When (ethylcyclopentadienyl)(pyrrolyl)ruthenium adsorbed on a full inhibitor layer of bis(dimethylamino)dimethylsilane (bound by SiMe2(NMe2)2 + H* → SiC4H12N* + C2H7N; 2.1 per nm²), less one molecule per cell, on amorphous SiO₂ with 4.1×10¹⁴ OH/cm² (1.45 nm² supercell) is calculated with transition-state theory on rev-vdW-DF2//r2SCAN+rVV10 (remark: not checked against measurements; one patch of a glass that a learned potential made; the reference layer relaxed to a lower form; the slab has a lower form; with estimated vibrations), the activation energy of non-dissociative desorption at 250 °C (Arrhenius) is 0.90 eV, the lg(k_des/s⁻¹), molecular desorption, T = 150 °C is 7.2, the lg(k_des/s⁻¹), molecular desorption, T = 250 °C is 9.3 and the lg(k_des/s⁻¹), molecular desorption, T = 350 °C is 10.7.